Calculated properties

We ran PET-OMat-S (machine-learned potential) on Li2ReBr4Cl2 in P-1 (remark: not the ground state; doubtful: it includes the strain energy of another functional's geometry) and found that its enthalpy of formation is -1.11 eV/atom.
When TiMn3Au8 in Immm is calculated with r²SCAN, the enthalpy of formation is -0.35 eV/atom.
We ran OFR2 on Zr₂NbC₂N in #164 and found that its enthalpy of formation is -1.29 eV/atom.
When Mg2YZn3 in P4/mmm is calculated with r²SCAN, the enthalpy of formation is -0.20 eV/atom.